BaPt₂P₂ (barium platinum phosphide) (space group I4/mmm), neutral phosphorus interstitial, 25-atom cell | DFT-r2SCAN | density of states within about 0.4 eV of the Fermi energy: 0.340 states/eV per atom
Ta₂NiGe (tantalum nickel germanide) (space group P2₁/m), (010)-oriented surface, 3.6 Å film | DFT-r2SCAN | theoretical bandgap: 0.00 eV
Sr₂YCu₃O₆ (strontium yttrium copper oxide), film with its surfaces parallel to the (101) planes, about 11 Å thick (on the ordered crystal's own axes), with Zn for the outermost Cu | DFT-HSE06 | theoretical bandgap: 0.00 eV
Ta₃AsP₂ (space group P6̄m2), (112̄0)-oriented surface, 5.0 Å film | HISS (remark: doubtful: it includes the strain energy of another functional's geometry) | E_surf: 2.49 J m-2
ordered NaSe₀.₂₅S₀.₇₅ (space group P3m1) | RS-DDH | theoretical bandgap: 2.55 eV
ordered Ge₁.₇₅Si₀.₂₅C (space group P3m1) | DFT-r2SCAN | density of states within about 0.4 eV of the Fermi energy: 0.166 states/eV per atom
intermetallic Au₃Cu (space group Pmmm), (110)-oriented surface, 8.1 Å film | DFT-r2SCAN | work function Φ: 4.98 eV
Pt₃S₂Te₂Se₂, atomically thin sheet | AM05 | IP: 5.17 eV
Nb₁₀Si₆C (space group P3̄1m), neutral silicon vacancy defect, 34-atom cell | DFT-r2SCAN | average outward movement of the atoms coordinating the defect site: -0.022 Å | maximum host-atom displacement Δr_max: 0.098 Å
kesterite-type CZTSe | DFT-HSE06 (remark: doubtful) | theoretical maximum bandgap in the neighbourhood of the Fermi energy: 0.845 eV; vs experiment: band gap = 1.0 eV (direct)
HfZrCS (space group P-6m2), Ge substituting for C, 1 in 8 | DFT-HSE06 | substitution energy E_sub: 2.80 eV
Ag₄Ca₂Ba₂Te₃SF₄ (space group I4mm) | SevenNet-l3i5 (machine-learned potential) | cell volume per atom: 22.8 Å³ per atom
CuUPO (space group P4/nmm) | OFR2 | net magnetization: 0.49 μ_B/atom
HgZn₂S₃ (mercury zinc sulfide), film with its surfaces parallel to the (112̄0) planes, about 8 Å thick (on the ordered crystal's own axes), with Se for the outermost S | DFT-PBEsol | IP: 5.80 eV
intermetallic Sr₁₂Y₆CdAg₁₁ (space group Amm2) | BEEF-vdW | density of states within about 0.4 eV of the Fermi energy: 0.959 states/eV per atom
stannous chloride (space group C2/m), atomically thin sheet, 1 layer | optB86b-vdW | CBM depth below vacuum: 4.21 eV